PBEsol run on NaZnSb (F-43m) finished: formation energy = -0.15 eV/atom
r2SCAN+rVV10 run on SrBeSbH (P3m1) finished: electron effective mass = 0.47 m_e
HSE06 run on ZnO (P3m1), +2.4% biaxial strain in the (0001) plane finished: lattice constant a = 3.316 Å, lattice constant c = 12.88 Å, density = 5.509 g/cm³, mean distance to the nearest neighbour = 1.992 Å, shortest distance from Zn to its first shell of neighbours = 1.986 Å, longest distance from Zn to its first shell of neighbours = 2.003 Å [observed: unstrained ZnO (zincite, P63mc): density = 5.6 g/cm³ (synthetic)]
PBEsol run on CdAgRhH6 (F-43m) finished: electron effective mass = 0.57 m_e
SevenNet-l3i5 (machine-learned potential) run on MgAg2SiS4 (I-42m) finished: lowest optical phonon at the zone centre (negative if imaginary) = 47.65 cm⁻¹
PBEsol run on Li3TaSSe3 (R3m) finished: shear modulus (Hill average) = 5.69 GPa, Young's modulus (Hill average) = 14.42 GPa, elastic constant C11 = 17.19 GPa, elastic constant C12 = 4.72 GPa, elastic constant C13 = 8.59 GPa
MACE-MPA-0 (machine-learned potential) run on Pb5S4Se (R3m) finished: volume = 30.7 Å³/atom
r2SCAN run on SnHg4S2Te3 (Cm) finished: volume = 28.9 Å³/atom
rev-vdW-DF2 run on As4Se3 (R-3m) finished: lowest optical phonon at the zone centre (negative if imaginary) = 36.87 cm⁻¹
r2SCAN run on Ba2AlAsO6 (Fm-3m) finished: formation energy = -2.53 eV/atom
PBEsol run on CaCdOTe (P63mc) finished: formation energy = -1.45 eV/atom
r2SCAN run on TaIrCo (P63/mmc) (remark: without LO-TO splitting) finished: highest zone-center phonon = 242 cm-1
r2SCAN run on Ba2ScSbO6 (Fm-3m) finished: formation energy = -2.96 eV/atom
r2SCAN run on Mg2Ni4As3P (Amm2) finished: volume = 14.8 Å³/atom
TM run on Nb5Mo (Cmmm), under uniaxial strain of -1.2% in the [010] direction finished: density of states within about 0.2 eV of the Fermi level = 1.259 states/eV per atom
LAK run on L12 TaCo3 (Pm-3m) finished: formation energy = 0.16 eV/atom